Relaxed structures from a DFT study of cyclo[CH(SiCl2)CHCHCHCH] adsorbed on Mo/Si-terminated tetragonal MoSi2(110)

They can include metastable forms and reference structures, such as a clean host or a free molecule. Learned potentials proposed many of the starting structures, and made any amorphous part.

A slab (C5Cl2H5Mo28Si57), relaxed in rev-vdW-DF2 with the first 42 atoms held:
97
Lattice="12.0174 0 0 -6.0044 10.4182 0 0 0 25" pbc="T T F"
Si 10.746 0.245 6
Mo 8.155 0.744 6
Si 5.564 1.243 6
Si 3.021 1.733 6
Mo 0.43 2.232 6
Si 9.857 2.732 6
Si 7.314 3.222 6
Mo 4.723 3.721 6
Si 2.132 4.22 6
Si -0.411 4.71 6
Mo -3.002 5.209 6
Si 6.424 5.708 6
Si 3.881 6.198 6
Mo 1.29 6.697 6
Si -1.301 7.197 6
Si -3.844 7.686 6
Mo 5.583 8.186 6
Si 2.992 8.685 6
Si 0.449 9.175 6
Mo -2.142 9.674 6
Si -4.733 10.173 6
Mo 0 0 8.274
Si 9.426 0.499 8.274
Si 6.884 0.989 8.274
Mo 4.293 1.488 8.274
Si 1.702 1.988 8.274
Si -0.841 2.477 8.274
Mo 8.585 2.977 8.274
Si 5.994 3.476 8.274
Si 3.451 3.966 8.274
Mo 0.86 4.465 8.274
Si -1.731 4.964 8.274
Si 7.744 5.454 8.274
Mo 5.153 5.953 8.274
Si 2.562 6.452 8.274
Si 0.019 6.942 8.274
Mo -2.572 7.441 8.274
Si 6.854 7.941 8.274
Si 4.312 8.431 8.274
Mo 1.721 8.93 8.274
Si -0.871 9.429 8.274
Si -3.413 9.919 8.274
Mo 8.159 0.759 10.522
Mo 0.44 2.233 10.509
Si 9.876 2.731 10.549
Si -0.4 4.707 10.534
Mo -3.001 5.208 10.498
Si 6.393 5.729 10.531
Mo 1.286 6.702 10.513
Mo 5.579 8.201 10.508
Mo -2.148 9.635 10.516
Si 10.743 0.259 10.568
Si 5.561 1.222 10.573
Si 3.024 1.716 10.579
Si 7.308 3.226 10.572
Mo 4.716 3.741 10.649
Si 2.138 4.225 10.572
Si 3.876 6.219 10.585
Si -1.297 7.185 10.575
Si -3.843 7.684 10.564
Si 2.99 8.698 10.56
Si 0.444 9.175 10.565
Si -4.724 10.177 10.559
Si 7.646 5.473 12.65
Mo 0.006 0.025 12.706
Mo 4.283 1.368 12.711
Mo 8.601 3.057 12.743
Mo 0.853 4.473 12.695
Si -1.681 4.918 12.726
Mo 1.722 8.938 12.711
Si 6.942 0.973 12.825
Si 1.689 1.976 12.829
Si -0.812 2.489 12.827
Mo 5.197 6.121 12.815
Si 2.549 6.444 12.803
Si 0.064 6.945 12.823
Mo -2.594 7.353 12.769
Si 6.856 8.006 12.772
Si 4.309 8.5 12.802
Si -0.913 9.371 12.82
Si -3.397 9.869 12.828
Si 9.403 0.531 12.851
Si 6.045 3.342 12.95
Si 3.337 3.892 13.002
C 5.485 3.446 14.821
C 4.08 4.094 14.809
C 4.387 5.564 14.947
Si 8.272 4.094 14.994
C 5.771 5.758 15.152
Cl -2.909 6.36 15.229
H 5.505 2.445 15.286
H 3.631 6.275 15.289
C 6.438 4.448 15.512
H 6.17 6.698 15.533
H 3.392 3.698 15.577
H 6.404 4.335 16.616
Cl 9.195 3.362 16.738

A slab (C5Cl2H5Mo28Si57), relaxed in rev-vdW-DF2 with the first 42 atoms held:
97
Lattice="12.0174 0 0 -6.0044 10.4182 0 0 0 25" pbc="T T F"
Si 10.746 0.245 6
Mo 8.155 0.744 6
Si 5.564 1.243 6
Si 3.021 1.733 6
Mo 0.43 2.232 6
Si 9.857 2.732 6
Si 7.314 3.222 6
Mo 4.723 3.721 6
Si 2.132 4.22 6
Si -0.411 4.71 6
Mo -3.002 5.209 6
Si 6.424 5.708 6
Si 3.881 6.198 6
Mo 1.29 6.697 6
Si -1.301 7.197 6
Si -3.844 7.686 6
Mo 5.583 8.186 6
Si 2.992 8.685 6
Si 0.449 9.175 6
Mo -2.142 9.674 6
Si -4.733 10.173 6
Mo 0 0 8.274
Si 9.426 0.499 8.274
Si 6.884 0.989 8.274
Mo 4.293 1.488 8.274
Si 1.702 1.988 8.274
Si -0.841 2.477 8.274
Mo 8.585 2.977 8.274
Si 5.994 3.476 8.274
Si 3.451 3.966 8.274
Mo 0.86 4.465 8.274
Si -1.731 4.964 8.274
Si 7.744 5.454 8.274
Mo 5.153 5.953 8.274
Si 2.562 6.452 8.274
Si 0.019 6.942 8.274
Mo -2.572 7.441 8.274
Si 6.854 7.941 8.274
Si 4.312 8.431 8.274
Mo 1.721 8.93 8.274
Si -0.871 9.429 8.274
Si -3.413 9.919 8.274
Mo 8.163 0.74 10.502
Si 5.583 1.236 10.546
Si 3.003 1.735 10.547
Mo 0.423 2.234 10.504
Mo -2.999 5.21 10.507
Mo 1.289 6.701 10.509
Mo 5.581 8.192 10.511
Mo -2.145 9.655 10.5
Si 10.746 0.252 10.563
Si 9.861 2.729 10.559
Si 7.307 3.229 10.588
Mo 4.726 3.738 10.626
Si 2.141 4.225 10.59
Si -0.418 4.71 10.564
Si 6.419 5.715 10.586
Si 3.887 6.204 10.583
Si -1.294 7.19 10.559
Si -3.846 7.682 10.552
Si 2.989 8.687 10.558
Si 0.442 9.173 10.566
Si -4.725 10.175 10.563
Mo 0.002 0.009 12.714
Mo 4.276 1.388 12.674
Mo 8.6 2.972 12.702
Mo 0.847 4.474 12.706
Mo -2.574 7.42 12.702
Mo 1.717 8.934 12.718
Si 9.401 0.505 12.809
Si 6.889 0.96 12.792
Si 1.685 1.963 12.796
Si -0.821 2.488 12.813
Si -1.759 4.96 12.818
Si 7.735 5.438 12.792
Mo 5.179 6.11 12.839
Si 2.563 6.436 12.792
Si 0.054 6.938 12.804
Si 6.88 7.967 12.773
Si 4.299 8.476 12.781
Si -0.919 9.392 12.825
Si -3.383 9.884 12.825
Si 6.028 3.295 13.121
Si 3.354 3.807 13.119
C 5.947 3.855 15.017
C 3.634 4.298 15.014
C 5.761 5.366 14.985
C 4.365 5.633 14.983
Si 4.306 1.54 15.166
H 6.484 6.043 15.443
H 3.942 6.53 15.439
H 6.87 3.518 15.512
H 2.65 4.326 15.51
C 4.649 3.34 15.66
Cl 5.796 0.426 16.206
Cl 2.515 1.048 16.21
H 4.675 3.487 16.758

A slab (C5Cl2H5Mo28Si57), relaxed in rev-vdW-DF2 with the first 42 atoms held:
97
Lattice="12.0174 0 0 -6.0044 10.4182 0 0 0 25" pbc="T T F"
Si 10.746 0.245 6
Mo 8.155 0.744 6
Si 5.564 1.243 6
Si 3.021 1.733 6
Mo 0.43 2.232 6
Si 9.857 2.732 6
Si 7.314 3.222 6
Mo 4.723 3.721 6
Si 2.132 4.22 6
Si -0.411 4.71 6
Mo -3.002 5.209 6
Si 6.424 5.708 6
Si 3.881 6.198 6
Mo 1.29 6.697 6
Si -1.301 7.197 6
Si -3.844 7.686 6
Mo 5.583 8.186 6
Si 2.992 8.685 6
Si 0.449 9.175 6
Mo -2.142 9.674 6
Si -4.733 10.173 6
Mo 0 0 8.274
Si 9.426 0.499 8.274
Si 6.884 0.989 8.274
Mo 4.293 1.488 8.274
Si 1.702 1.988 8.274
Si -0.841 2.477 8.274
Mo 8.585 2.977 8.274
Si 5.994 3.476 8.274
Si 3.451 3.966 8.274
Mo 0.86 4.465 8.274
Si -1.731 4.964 8.274
Si 7.744 5.454 8.274
Mo 5.153 5.953 8.274
Si 2.562 6.452 8.274
Si 0.019 6.942 8.274
Mo -2.572 7.441 8.274
Si 6.854 7.941 8.274
Si 4.312 8.431 8.274
Mo 1.721 8.93 8.274
Si -0.871 9.429 8.274
Si -3.413 9.919 8.274
Si 3.033 1.73 10.534
Mo 0.432 2.232 10.498
Si 9.825 2.752 10.531
Mo 4.718 3.726 10.513
Mo -3.006 5.224 10.508
Mo 1.284 6.659 10.516
Mo 5.587 8.2 10.522
Mo -2.132 9.674 10.509
Si -4.713 10.173 10.549
Si 10.741 0.249 10.572
Mo 8.149 0.764 10.649
Si 5.571 1.248 10.572
Si 7.308 3.242 10.585
Si 2.136 4.209 10.575
Si -0.411 4.707 10.563
Si 6.422 5.721 10.56
Si 3.877 6.198 10.565
Si -1.291 7.2 10.559
Si -3.846 7.7 10.568
Si 2.989 8.664 10.573
Si 0.451 9.157 10.579
Si -0.938 2.498 12.65
Mo 0.016 0.081 12.743
Mo 4.285 1.497 12.695
Si 1.752 1.942 12.726
Mo 5.154 5.962 12.711
Mo -2.566 7.465 12.706
Mo 1.711 8.809 12.71
Mo 8.628 3.144 12.815
Si 5.981 3.469 12.803
Si 3.496 3.968 12.823
Mo 0.838 4.376 12.768
Si -1.729 5.028 12.772
Si 7.741 5.522 12.802
Si 2.52 6.394 12.819
Si 0.036 6.892 12.828
Si 4.371 8.415 12.827
Si -0.882 9.418 12.83
Si -3.384 9.931 12.827
Si 9.477 0.366 12.948
Si 6.832 7.973 12.851
Si 6.77 0.917 13
C 8.917 0.473 14.819
C 7.513 1.122 14.808
C 7.82 2.592 14.946
Si -0.314 1.118 14.994
C 9.205 2.783 15.15
Cl 0.52 3.385 15.225
H 7.065 3.303 15.291
H 2.929 9.888 15.282
C 9.87 1.472 15.511
H 9.606 3.723 15.535
H 6.824 0.727 15.576
H 9.835 1.359 16.615
Cl 0.611 0.389 16.738

A slab (C5Cl2H5Mo28Si57), relaxed in rev-vdW-DF2 with the first 42 atoms held:
97
Lattice="12.0174 0 0 -6.0044 10.4182 0 0 0 25" pbc="T T F"
Si 10.746 0.245 6
Mo 8.155 0.744 6
Si 5.564 1.243 6
Si 3.021 1.733 6
Mo 0.43 2.232 6
Si 9.857 2.732 6
Si 7.314 3.222 6
Mo 4.723 3.721 6
Si 2.132 4.22 6
Si -0.411 4.71 6
Mo -3.002 5.209 6
Si 6.424 5.708 6
Si 3.881 6.198 6
Mo 1.29 6.697 6
Si -1.301 7.197 6
Si -3.844 7.686 6
Mo 5.583 8.186 6
Si 2.992 8.685 6
Si 0.449 9.175 6
Mo -2.142 9.674 6
Si -4.733 10.173 6
Mo 0 0 8.274
Si 9.426 0.499 8.274
Si 6.884 0.989 8.274
Mo 4.293 1.488 8.274
Si 1.702 1.988 8.274
Si -0.841 2.477 8.274
Mo 8.585 2.977 8.274
Si 5.994 3.476 8.274
Si 3.451 3.966 8.274
Mo 0.86 4.465 8.274
Si -1.731 4.964 8.274
Si 7.744 5.454 8.274
Mo 5.153 5.953 8.274
Si 2.562 6.452 8.274
Si 0.019 6.942 8.274
Mo -2.572 7.441 8.274
Si 6.854 7.941 8.274
Si 4.312 8.431 8.274
Mo 1.721 8.93 8.274
Si -0.871 9.429 8.274
Si -3.413 9.919 8.274
Mo 8.151 0.725 10.543
Mo 0.434 2.251 10.527
Mo 4.732 3.739 10.537
Mo -3.001 5.21 10.521
Si 3.907 6.202 10.532
Mo 1.286 6.694 10.506
Si -1.319 7.203 10.533
Mo 5.586 8.173 10.52
Mo -2.144 9.676 10.512
Si 10.744 0.249 10.573
Si 5.567 1.241 10.583
Si 3.021 1.733 10.571
Si 9.856 2.727 10.575
Si 7.316 3.214 10.582
Si 2.13 4.216 10.569
Si -0.416 4.708 10.581
Si 6.433 5.709 10.58
Si -3.85 7.693 10.562
Si 3 8.678 10.576
Si 0.437 9.173 10.562
Si -4.734 10.182 10.561
Mo 0.004 0.008 12.712
Mo 4.288 1.488 12.728
Mo 8.584 2.967 12.731
Si 2.629 6.407 12.673
Si -0.052 6.976 12.711
Mo -2.58 7.457 12.705
Si 1.672 1.996 12.838
Si -0.808 2.481 12.832
Si 3.473 3.929 12.801
Mo 0.865 4.518 12.775
Si -1.776 4.965 12.831
Si 7.785 5.456 12.824
Mo 5.136 5.982 12.826
Si 6.831 7.963 12.807
Si 4.344 8.477 12.844
Mo 1.723 8.813 12.776
Si -0.905 9.435 12.846
Si -3.404 9.92 12.823
Si 9.385 0.485 12.882
Si 6.921 0.95 12.884
Si 5.968 3.466 12.859
Si 1.889 7.75 15.022
Cl 0.913 5.496 15.214
H 3.886 4.918 15.328
C 4.27 5.933 15.256
C 5.642 6.247 15.306
H 6.44 5.506 15.357
C 5.776 7.598 15.841
C 3.497 7.072 15.875
H 6.726 8.12 15.961
C 4.551 8.091 16.161
H 4.343 9.081 16.568
Cl 0.849 8.568 16.666
H 3.059 6.691 16.822

A slab (C5Cl2H5Mo28Si57), relaxed in rev-vdW-DF2 with the first 42 atoms held:
97
Lattice="12.0174 0 0 -6.0044 10.4182 0 0 0 25" pbc="T T F"
Si 10.746 0.245 6
Mo 8.155 0.744 6
Si 5.564 1.243 6
Si 3.021 1.733 6
Mo 0.43 2.232 6
Si 9.857 2.732 6
Si 7.314 3.222 6
Mo 4.723 3.721 6
Si 2.132 4.22 6
Si -0.411 4.71 6
Mo -3.002 5.209 6
Si 6.424 5.708 6
Si 3.881 6.198 6
Mo 1.29 6.697 6
Si -1.301 7.197 6
Si -3.844 7.686 6
Mo 5.583 8.186 6
Si 2.992 8.685 6
Si 0.449 9.175 6
Mo -2.142 9.674 6
Si -4.733 10.173 6
Mo 0 0 8.274
Si 9.426 0.499 8.274
Si 6.884 0.989 8.274
Mo 4.293 1.488 8.274
Si 1.702 1.988 8.274
Si -0.841 2.477 8.274
Mo 8.585 2.977 8.274
Si 5.994 3.476 8.274
Si 3.451 3.966 8.274
Mo 0.86 4.465 8.274
Si -1.731 4.964 8.274
Si 7.744 5.454 8.274
Mo 5.153 5.953 8.274
Si 2.562 6.452 8.274
Si 0.019 6.942 8.274
Mo -2.572 7.441 8.274
Si 6.854 7.941 8.274
Si 4.312 8.431 8.274
Mo 1.721 8.93 8.274
Si -0.871 9.429 8.274
Si -3.413 9.919 8.274
Mo 8.156 0.751 10.507
Si 9.867 2.735 10.548
Si 7.293 3.231 10.549
Mo 4.722 3.729 10.511
Mo 9.009 5.211 10.509
Mo 1.289 6.705 10.512
Mo 5.577 8.172 10.499
Mo -2.145 9.673 10.514
Si 10.745 0.23 10.58
Si 5.581 1.244 10.559
Si 3.04 1.737 10.562
Mo 0.451 2.241 10.642
Si 2.125 4.238 10.597
Si -0.411 4.725 10.586
Si 6.428 5.707 10.563
Si 3.878 6.199 10.556
Si -1.307 7.201 10.557
Si -3.852 7.684 10.553
Si 2.994 8.688 10.556
Si 0.444 9.184 10.559
Si -4.737 10.159 10.594
Mo 4.345 1.492 12.697
Mo 8.612 2.997 12.709
Mo 5.151 5.945 12.705
Mo -2.589 7.44 12.708
Mo 1.714 8.942 12.702
Si 9.361 0.499 12.801
Si 6.932 1.011 12.841
Si 6.002 3.488 12.839
Si 3.478 3.965 12.803
Mo 0.83 4.614 12.85
Si -1.739 5 12.819
Si 7.772 5.445 12.823
Si 2.57 6.48 12.792
Si 0.006 6.992 12.781
Si 6.826 7.916 12.79
Si 4.318 8.41 12.793
Si -0.897 9.442 12.814
Si -3.377 9.913 12.834
Mo 5.977 10.331 12.752
Si 1.857 1.912 12.92
Si -0.914 2.437 12.853
C -0.273 1.969 14.669
C 1.238 2.23 14.719
C 1.325 3.722 14.946
H 11.453 0.954 15.029
Si 9.188 3.236 15.152
C 0.029 4.239 15.185
H 2.231 4.19 15.336
H 1.773 1.615 15.467
C -0.936 3.102 15.488
H -0.13 5.222 15.635
Cl 8.65 5.001 16.221
Cl 8.463 1.697 16.429
H -0.851 2.891 16.576
